{"compound": "trigonal MgZnO2", "space_group": "P3m1, No. 156", "system": "(11-20) surface, 8.2 Å film", "method": "PBE", "surface energy γ [J/m²]": 1.10}
{"compound": "ZnSiP2", "space_group": "R3m", "system": "(11-20) surface, 7.6 Å film", "method": "PET-MAD-S 1.6 (machine-learned potential)", "surface energy γ [J/m²]": 0.73}